First-principles data

formula, symmetry, case, method, theoretical energy gap between occupied and unoccupied states [eV]
chalcopyrite CdGeAs₂, I4̄2d, "magnesium on the germanium site, dopant: Mg, 25%", GGA-PBEsol, 0.000